DFT results

Q: What does r²SCAN+rVV10 give for melt-quenched amorphous Si0.93Mg0.07O0.867N0.709 (remark: a learned potential made the glass)?
A: The mass density ρm is 2.768 g cm⁻³, the Young's modulus (Y) is 160 GPa, the average cation coordination number is 4.09, the mean bond distance is 1.724 angstrom and the formation energy per atom (E_form) is -2.02 eV per atom.